Computed values

At the harmonic transition-state theory on RPBE//rev-vdW-DF2 level, Al(CH3)I* → AlI* + CH3* on Mo(111) shows a log10 of the forward rate constant in s⁻¹ at 200 °C of 10.3, a log10 of the forward rate constant in s⁻¹ at 300 °C of 10.8, a log10 of the forward rate constant in s⁻¹ at 400 °C of 11.2 and a 300 °C reverse rate constant per site at unit coverages, log10(k/s⁻¹) of 10.5.
At the harmonic transition-state theory on rev-vdW-DF2 level, the splitting of an adsorbed N2 molecule into 2 N adatoms on Ru(10-11) (remark: this method missed its lab check on barriers) shows a log10 of the forward rate constant in s⁻¹ at 200 °C of 4.3, a log10 of the forward rate constant in s⁻¹ at 300 °C of 5.8, a log10 of the forward rate constant in s⁻¹ at 400 °C of 6.9, a 300 °C reverse rate constant per site at unit coverages, log10(k/s⁻¹) of -7.3 and a base-10 logarithm of the reactive sticking coefficient at 300 °C of -2.7.
According to harmonic transition-state theory on rev-vdW-DF2, Mo(NH2)F3* → MoF3* + NH2* on the Mo/N-terminated β-Mo2N(001) surface (remark: this method missed its lab check on barriers) has a log10 of the forward rate constant in s⁻¹ at 200 °C of 1.0, a log10 of the forward rate constant in s⁻¹ at 300 °C of 3.2, a log10 of the forward rate constant in s⁻¹ at 400 °C of 4.8 and a 300 °C reverse rate constant per site at unit coverages, log10(k/s⁻¹) of 8.7.
According to harmonic transition-state theory on RPBE//rev-vdW-DF2, the surface reaction Al(N(CH3)3)_ad → Al_ad + N(CH3)3_ad on the (111) facet of Rh has a log10 of the forward rate constant in s⁻¹ at 200 °C of 1.4, a log10 of the forward rate constant in s⁻¹ at 300 °C of 3.5, a log10 of the forward rate constant in s⁻¹ at 400 °C of 5.0 and a 300 °C reverse rate constant per site at unit coverages, log10(k/s⁻¹) of 11.6.
At the harmonic transition-state theory on r2SCAN+rVV10//rev-vdW-DF2 level, the reaction Ir(EtCp)(chd)* → Ir(cyclo[C(CHCH3)CHCHCHCH])(chd)* + H* on Ir(111) precovered with 7.4 O per nm² (1.61 nm² cell, chd: 1,3-cyclohexadiene) (remark: the same calculation in rev-vdW-DF2 missed its lab check on clean surfaces' barriers; includes a transfer of charge that depends on the cell, and is probably overstated; an adsorbed state may be short-lived; the barrier may be too high, as the path starts above the reactants' lowest state; may be too fast, as any rise to the separated fragments isn't counted) shows a log10 of the forward rate constant in s⁻¹ at 200 °C of 4.4, a log10 of the forward rate constant in s⁻¹ at 300 °C of 5.7 and a log10 of the forward rate constant in s⁻¹ at 400 °C of 6.7.
At the harmonic transition-state theory on optB88-vdW//rev-vdW-DF2 level, the surface dissociation step CH2CN* + * → CHCN* + H* on N/Ti-terminated TiN(100) (remark: the same calculation in rev-vdW-DF2 missed its lab check on barriers) shows a log10 of the forward rate constant in s⁻¹ at 200 °C of -5.6, a log10 of the forward rate constant in s⁻¹ at 300 °C of -2.4, a log10 of the forward rate constant in s⁻¹ at 400 °C of -0.2 and a 300 °C reverse rate constant per site at unit coverages, log10(k/s⁻¹) of 6.7.
At the harmonic transition-state theory on rev-vdW-DF2 level, the reaction H2* → 2 H* on Al/Ni-terminated NiAl(110) precovered with 8.5 O per nm² (0.94 nm² cell) (remark: this method missed its lab check on clean surfaces' barriers) shows a log10 of the forward rate constant in s⁻¹ at 200 °C of 6.9, a log10 of the forward rate constant in s⁻¹ at 300 °C of 7.5, a log10 of the forward rate constant in s⁻¹ at 400 °C of 8.0, a 300 °C reverse rate constant per site at unit coverages, log10(k/s⁻¹) of 11.9 and a log10 of the probability of reaction per impinging gas molecule at 300 °C, provided the layer does not block it of -4.6.
At the harmonic transition-state theory on optB88-vdW//rev-vdW-DF2 level, the dissociation step *CCCC → *CCC + *C on the (110) facet of CoAl terminated by both Al and Co (remark: the same calculation in rev-vdW-DF2 missed its lab check on barriers) shows a log10 of the forward rate constant in s⁻¹ at 200 °C of -3.5, a log10 of the forward rate constant in s⁻¹ at 300 °C of -0.6 and a log10 of the forward rate constant in s⁻¹ at 400 °C of 1.4.
At the harmonic transition-state theory on RPBE//rev-vdW-DF2 level, the reaction MoO2Cl2* + Si* → MoO2Cl* + SiCl* on Si-terminated tetragonal MoSi2(112) precovered with 16.9 Si per nm² (1.24 nm² cell) (remark: the surface itself rearranges; the layer rearranges into a lower form than its reference; the layer has a lower arrangement that the search missed; the barrier may be too low, as DFT didn't follow the whole path; DFT didn't follow the whole path; may be too fast, as any rise to the separated fragments isn't counted) shows a 200 °C forward rate constant per site at unit coverages, log10(k/s⁻¹) of 3.7, a 300 °C forward rate constant per site at unit coverages, log10(k/s⁻¹) of 5.1 and a 400 °C forward rate constant per site at unit coverages, log10(k/s⁻¹) of 6.1.
At the harmonic transition-state theory on RPBE//rev-vdW-DF2 level, the dissociation step cyclo[CH2CHCHCHCHCH]_ads → C6H6_ads + H_ads on the W(110) slab shows a log10 of the forward rate constant in s⁻¹ at 200 °C of 12.9, a log10 of the forward rate constant in s⁻¹ at 300 °C of 12.9, a log10 of the forward rate constant in s⁻¹ at 400 °C of 13.0 and a 300 °C reverse rate constant per site at unit coverages, log10(k/s⁻¹) of 4.4.
According to harmonic transition-state theory on r2SCAN+rVV10//rev-vdW-DF2, Al-to-Ta transfer of CH3CH(CH2)CH3 on Al-terminated Al3Ta(110) (Al(CH3CH(CH2)CH3)3I* + TaI4* → Al(CH3CH(CH2)CH3)2I* + Ta(CH3CH(CH2)CH3)I4*) (remark: the same calculation in rev-vdW-DF2 missed its lab check on barriers; a lower path, on which other bonds change too, may exist; further bonds break past the saddle) has a 200 °C forward rate constant per site at unit coverages, log10(k/s⁻¹) of -14.3, a 300 °C forward rate constant per site at unit coverages, log10(k/s⁻¹) of -9.6, a 400 °C forward rate constant per site at unit coverages, log10(k/s⁻¹) of -6.4 and a 300 °C reverse rate constant per site at unit coverages, log10(k/s⁻¹) of -3.4.
At the harmonic transition-state theory on rev-vdW-DF2 level, the reaction between adsorbed H2O and one iodine adatom giving surface-bound HI and OH on the Si-terminated (011) face of MnP-structured RhSi (axes chosen so that b < a < c) (remark: this method missed its lab check on barriers; a lower minimum lies just before the saddle; the saddle is mainly another motion than the bond's breaking) shows a 200 °C forward rate constant per site at unit coverages, log10(k/s⁻¹) of 8.2, a 300 °C forward rate constant per site at unit coverages, log10(k/s⁻¹) of 8.9 and a 400 °C forward rate constant per site at unit coverages, log10(k/s⁻¹) of 9.4.
According to harmonic transition-state theory on RPBE//rev-vdW-DF2, the reaction CNH2* → NH2* + C* on Al-terminated Al3Ti(110) has a log10 of the forward rate constant in s⁻¹ at 200 °C of 4.6, a log10 of the forward rate constant in s⁻¹ at 300 °C of 6.2 and a log10 of the forward rate constant in s⁻¹ at 400 °C of 7.3.
According to harmonic transition-state theory on r2SCAN+rVV10//rev-vdW-DF2, the reaction cyclo[CH2CH2CH2CH2CH]* → cyclo[CH2CH2CH2CHCH]* + H* on Si-terminated CoSi2(111) (remark: the same calculation in rev-vdW-DF2 missed its lab check on barriers) has a log10 of the forward rate constant in s⁻¹ at 200 °C of 3.2, a log10 of the forward rate constant in s⁻¹ at 300 °C of 4.9, a log10 of the forward rate constant in s⁻¹ at 400 °C of 6.1 and a 300 °C reverse rate constant per site at unit coverages, log10(k/s⁻¹) of 6.4.
According to harmonic transition-state theory on r2SCAN+rVV10//rev-vdW-DF2, the HN(CH3)2* → N(CH3)2* + H* step on the Al-terminated γ-TiAl(110) slab (remark: the same calculation in rev-vdW-DF2 missed its lab check on barriers; the slab's lower magnetic state isn't used) has a log10 of the forward rate constant in s⁻¹ at 200 °C of 3.0, a log10 of the forward rate constant in s⁻¹ at 300 °C of 4.8, a log10 of the forward rate constant in s⁻¹ at 400 °C of 6.1, a 300 °C reverse rate constant per site at unit coverages, log10(k/s⁻¹) of 1.2 and a base-10 logarithm of the reactive sticking coefficient at 300 °C of -1.7.
At the harmonic transition-state theory on optB88-vdW//rev-vdW-DF2 level, the reaction SiHI3* → SiHI2* + I* on Si-terminated C49-TiSi2(021) (axes a < c < b) (remark: the same calculation in rev-vdW-DF2 missed its lab check on barriers; the saddle is mainly another motion than the bond's breaking) shows a log10 of the forward rate constant in s⁻¹ at 200 °C of 11.0, a log10 of the forward rate constant in s⁻¹ at 300 °C of 11.3, a log10 of the forward rate constant in s⁻¹ at 400 °C of 11.4 and a base-10 logarithm of the reactive sticking coefficient at 300 °C of -0.2.
According to harmonic transition-state theory on optB88-vdW//rev-vdW-DF2, dissociation of adsorbed SiHBr2 into SiHBr* and Br* on Si-terminated Mo3Si(110) (remark: the same calculation in rev-vdW-DF2 missed its lab check on barriers) has a log10 of the forward rate constant in s⁻¹ at 200 °C of 9.9, a log10 of the forward rate constant in s⁻¹ at 300 °C of 10.3, a log10 of the forward rate constant in s⁻¹ at 400 °C of 10.6 and a 300 °C reverse rate constant per site at unit coverages, log10(k/s⁻¹) of 10.2.
At the harmonic transition-state theory on optB88-vdW//rev-vdW-DF2 level, Si(CH3)(CHCH2)* → SiCHCH2* + CH3* on Cu(111) (remark: the same calculation in rev-vdW-DF2 missed its lab check on barriers) shows a log10 of the forward rate constant in s⁻¹ at 200 °C of 0.5, a log10 of the forward rate constant in s⁻¹ at 300 °C of 2.8, a log10 of the forward rate constant in s⁻¹ at 400 °C of 4.3 and a 300 °C reverse rate constant per site at unit coverages, log10(k/s⁻¹) of 9.8.
At the harmonic transition-state theory on r2SCAN+rVV10//rev-vdW-DF2 level, the reaction Sc(C2H5)Cp2* → Sc(C2H4)Cp2* + H* on Al/Sc-terminated Al3Sc(111) (remark: the same calculation in rev-vdW-DF2 missed its lab check on barriers) shows a log10 of the forward rate constant in s⁻¹ at 200 °C of 5.3, a log10 of the forward rate constant in s⁻¹ at 300 °C of 6.9, a log10 of the forward rate constant in s⁻¹ at 400 °C of 8.0 and a 300 °C reverse rate constant per site at unit coverages, log10(k/s⁻¹) of 4.0.
At the harmonic transition-state theory on r2SCAN+rVV10//rev-vdW-DF2 level, AlH2Cl(ads) → AlHCl(ads) + H(ads) on Al-terminated θ-phase CuAl2(001) (remark: the same calculation in rev-vdW-DF2 missed its lab check on barriers) shows a log10 of the forward rate constant in s⁻¹ at 200 °C of 6.9, a log10 of the forward rate constant in s⁻¹ at 300 °C of 8.0, a log10 of the forward rate constant in s⁻¹ at 400 °C of 8.7, a 300 °C reverse rate constant per site at unit coverages, log10(k/s⁻¹) of 10.5 and a base-10 logarithm of the reactive sticking coefficient at 300 °C of 0.0.